HISS predicts that tantalum digermanide [Pnma, #62] (uniaxially strained by +0.5% along [100]) has a calculated energy gap of 0.0 eV. Measurements on unstrained TaGe2 (C40, P6222) find a band gap of 0 eV (a metal, no gap). PBEsol+D3(BJ) predicts that H₂La₂STe [P3̄m1, #164] (uniaxially strained by +1% along [11̄00]) (remark: doubtful) has a hole effective mass (harmonic mean over directions) of 0.619 mₑ. DFT-HSE06 gives V10Ru [C2/m] (-2% biaxial strain in the (001) plane) an average DOS within approximately ±0.4 eV of the Fermi level of 0.896 states/eV per atom, a ΔE vs. the undeformed cell of 4.974 meV per atom and a mean biaxial stress (tension positive) of -2.999 GPa. sX-LDA gives TiSnPtTe6 [Cm] a calculated Eg (direct) of 0.507 eV. DFT-HSE06 gives indium(II) oxide [Immm, #71] a calculated energy gap of 1.6 eV. DFT-r2SCAN predicts that NiPdSiSr [P6₃mc, #186] has an average DOS within approximately ±0.2 eV of the Fermi level of 0.522 states/eV per atom and a ΔE relative to R3m of -1.17 meV per atom. DFT-PBEsol gives As₂Mg₄PRb [P4/mmm, #123] (remark: doubtful) a static dielectric constant ε0 of 15. SCAN0 predicts that CdSb2S4 [R-3m] has a calculated energy gap of 2.0 eV.